{"compound": "Sn2S3Te", "space_group": "R-3m", "method": "GGA-PBEsol", "volume [Å³ per atom]": 26}
{"compound": "WMo3Co4", "space_group": "P-6m2", "method": "r²SCAN", "remark": "doubtful", "density of states within about 0.4 eV of the Fermi level [states/eV per atom]": 1.038, "largest spin moment on one atom [μB]": 1.421}
{"compound": "TiMoGe2Si2", "space_group": "C2", "method": "PET-OMAD-S (machine-learned potential)", "remark": "without LO-TO splitting", "top optical phonon [cm⁻¹]": 386}
{"compound": "HfZrTi2O8", "space_group": "Imm2", "system": "aluminum on the titanium site (site 2 of 2), 25% Al", "method": "mBJ", "largest spin moment on one atom [μB]": 0.338}
{"compound": "HfW5N6", "space_group": "P-31m", "system": "neutral vacancy on the tungsten sublattice (site 3 of 3), 36-atom cell, from the pure elements", "method": "GGA-PBE", "defect formation energy [eV]": -1.2}
{"compound": "silver(I) perrhenate", "space_group": "I4_1/a", "experiment": "formation enthalpy = -176 kcal/mol (298 K)", "method": "r²SCAN", "energy of formation [eV per atom]": -1.4}
{"compound": "InAlO3", "space_group": "C2/m", "system": "(100) facet, 6.3 Å film", "method": "WC", "electron affinity [eV]": 4.3}
{"compound": "NaTiAsCl", "space_group": "R3m", "method": "PET-MAD-S 1.6 (machine-learned potential)", "bulk modulus [GPa]": 40}
{"compound": "Si2N2O", "space_group": "Cmc21", "system": "(010) surface, 5.5 Å film", "method": "GGA-PBE", "ionization potential [eV]": 6.4}
{"compound": "BiFe2AlO6", "space_group": "R3", "system": "tin on the iron site (site 1 of 2), 1 in 8", "method": "GGA-PBE", "lattice constant a [Å]": 5.289, "lattice constant c [Å]": 14.29, "mean distance from the doped site to its 6 nearest neighbours [Å]": 2.095, "change in volume per atom [%]": 2.431}
{"compound": "Ag2HfWS6", "space_group": "R3", "system": "neutral Li interstitial, 30-atom cell, from the pure elements", "method": "SevenNet-l3i5 (machine-learned potential)", "defect formation energy [eV]": -2.0}
{"compound": "InGaAlAs3", "space_group": "Imm2", "system": "(010) facet, 8.3 Å film", "method": "MACE-MPA-0 (machine-learned potential)", "surface energy [J/m²]": 0.5}